Calculated properties

crystal  case  method  remark  harmonic wavenumber [cm-1]
α-cristobalite SiO2(101) with 4.9 single silanols per nm²  band of the bend of OH bonded to Si (the lower in wavenumber of 2 such; one mode per cell) at the reacting site after the step O-SiMe3* + SiH(NMe2)3 → O-SiH(NMe2)2* + SiMe3(NMe2) (earlier: SiMe3(NMe2) binds at O-H and loses NMe2 as HNMe2), 1.6 nm² cell  r2SCAN+rVV10  such values missed their lab check in r2SCAN+rVV10; the product may have lower forms  1029